InAlGa2As3Sb (Cm, monoclinic) was studied in HSEsol+SOC, where its theoretical energy band gap equals 0.9 eV. Within DFT (PBEsol), Sn2Cd2La3 (Immm, orthorhombic) is found to have a transverse elastic wave velocity in the polycrystal of 1.905 km s⁻¹ and a Debye temperature from elastic constants of 204.8 K. MgPt6Pd (Fm-3m) was studied in HSE06 hybrid DFT (remark: without LO-TO splitting), where its maximum zone-center phonon frequency (no LO-TO splitting) equals 275 1/cm. CuPt2Mo (P4/mmm, tetragonal) was studied in SevenNet-l3i5 (machine-learned potential), where its polycrystalline shear modulus in the Voigt-Reuss-Hill approximation equals 73.92 GPa, its E_Hill equals 196.2 GPa, its elastic modulus C11 equals 369.2 GPa, its elastic modulus C12 equals 84.39 GPa, its elastic modulus C13 equals 132.6 GPa and its elastic modulus C33 equals 273.2 GPa.